Simulation summary

Within rSCAN, Ca2AuO2Cl in No. 166 (+1% biaxial strain in the (0001) plane) is found to have a strain energy of 1.338 meV per atom and an average in-plane normal stress (+ tensile, − compressive) of 1.285 GPa.
Within rev-vdW-DF2, ReCl6 in No. 162 is found to have an average DOS within approximately ±0.2 eV of the Fermi level of 0.654 states/eV per atom, a spin polarization near E_F of 58.45 % and a largest local spin magnetic moment μ_spin of 0.760 μB.
C6Br3F3 in C2/c was studied in r2SCAN+D3(BJ), where its V/N equals 17 Å3/atom.
Within GFN1-xTB (tight binding), B6As5Sb in No. 8 (+1% biaxial strain in the (001) plane) is found to have a direction-averaged hole mass m_h (harmonic mean) of 0.198 m0, a strain energy of 2.643 meV per atom and an average in-plane normal stress (+ tensile, − compressive) of 3.058 GPa.